Computed values

An O vacancy with one H 3.4 Å away (charge 0; as H on metal; the missing O was bonded to 2 In and 1 Ga; the metals nearest to the vacant site are In at 2.0 Å, In at 2.1 Å, In at 3.4 Å, In at 3.5 Å and In at 3.7 Å) in amorphous In-Ga oxide (In:Ga = 3:1) was studied in HSE06 on r2SCAN geometries (remark: not checked against measurements; a learned potential made the glass; this form is never the stable one in HSE06), where its second-moment width √M2 of the full In, Ga and H ESR hyperfine envelope equals 316.3 mT, its second-moment width √M2 of the full In, Ga and H ESR hyperfine envelope omitting the nucleus with the largest share of M2 equals 153.3 mT and its fractional spin participation ratio in a supercell of approximately 180 atoms equals 0.037.
An O vacancy holding one H (charge 0; as H on metal; the missing O was bonded to 2 In and 1 Zn; nearest metals In at 2.1 Å, Zn at 2.2 Å, In at 2.4 Å, Ga at 3.1 Å and Ga at 3.8 Å) in a-InGaZnO4 at a low density of 4.75 g/cm³ was studied in LAK on r2SCAN geometries (remark: not checked against measurements; a learned potential made the glass; it may ionize in a larger cell; this form is never the stable one in HSE06), where its second-moment width √M2 of the full In, Ga and H ESR hyperfine envelope equals 712.2 mT, its second-moment width √M2 of the full In, Ga and H ESR hyperfine envelope omitting the nucleus with the largest share of M2 equals 36.5 mT and its fractional spin participation ratio in a supercell of approximately 170 atoms equals 0.025.